Simulation summary

When Cl_C–Ti_Si in 4H-silicon carbide (4H polytype, charge -1, spin 1, on the quasi-cubic site of C and the quasi-cubic site of Si, about Cs symmetry, nucleus: Si with 3 C at 1.82 to 1.84 Å and 1 Cl at 2.22 Å, 3.8 Å from the atom with the most spin, mean of 2 alike) is calculated with r²SCAN on HSE06 geometries (remark: the isotropic part lacks core polarization), the ²⁹Si Fermi contact term is -23.0 MHz and the b(²⁹Si) (A∥ = a + 2b) is -2.16 MHz.